We ran rev-vdW-DF2 on the reaction Ir(EtCp)(chd)* → Ir(EtCp)* + chd* on Ir(111) precovered with 1.2 (EtCp) per nm² (1.61 nm² cell, chd: 1,3-cyclohexadiene) and found that its r(Ir···C) of the scissile bond in the transition structure is 3.07 Å, its imaginary frequency of the transition state (magnitude, rigid slab) is 23 cm-1, its net Bader charge on the adsorbate in the activated complex is -0.31 e and its ZPE difference between transition state and initial state is -0.02 eV.